Task: estimate the PET-OMAD-S (machine-learned potential) result for CsLiZnO2 (#119).
Answer: elastic constant C11 142.2 GPa, elastic constant C12 28.05 GPa, elastic constant C13 29.02 GPa, elastic constant C33 83.12 GPa and elastic constant C44 -13.85 GPa

Q: What does MACE-MPA-0 (machine-learned potential) give for LaNiGa (#187)?
A: The elastic constant C11 is 78.86 GPa, the elastic constant C12 is 84.14 GPa, the elastic constant C13 is 54.17 GPa, the elastic constant C33 is 59.06 GPa and the elastic constant C44 is 18.55 GPa.

Q: What does PET-OMat-S (machine-learned potential) give for ordered BaGa0.5Al0.5 (#160)?
A: The elastic constant C11 is 44.45 GPa, the elastic constant C12 is 7.68 GPa, the elastic constant C13 is -0.88 GPa, the elastic constant C33 is -0.84 GPa and the elastic constant C44 is 0.02 GPa.

Q: What does DFT (PBEsol) give for WZrTa2Ge2 (#107) (remark: doubtful: the cell is unstable against strain in DFT)?
A: The elastic constant C11 is 187.3 GPa, the elastic constant C12 is 208.9 GPa, the elastic constant C13 is 121.2 GPa, the elastic constant C33 is 369.5 GPa and the elastic constant C44 is 38.88 GPa.

Q: What does DFT (PBEsol) give for BaVF6 (#166) (remark: doubtful: the cell is unstable against strain in DFT)?
A: The elastic constant C11 is 39.53 GPa, the elastic constant C12 is 96.49 GPa, the elastic constant C13 is 32.29 GPa, the elastic constant C33 is 109.8 GPa and the elastic constant C44 is -26.55 GPa.

Q: What does PET-MAD-S 1.6 (machine-learned potential) give for ordered FrCl0.25Br0.75 (#221)?
A: The elastic constant C11 is 19.20 GPa, the elastic constant C12 is 6.19 GPa and the elastic constant C44 is -4.03 GPa.

Task: estimate the PET-OMat-S (machine-learned potential) result for AuGa7 (#225).
Answer: elastic constant C11 48.81 GPa, elastic constant C12 59.09 GPa and elastic constant C44 2.93 GPa

Task: estimate the optPBE-vdW result for Pt2AuCu3 (#123).
Answer: elastic constant C11 161.7 GPa, elastic constant C12 165.1 GPa, elastic constant C13 154.3 GPa, elastic constant C33 191.4 GPa and elastic constant C44 87.99 GPa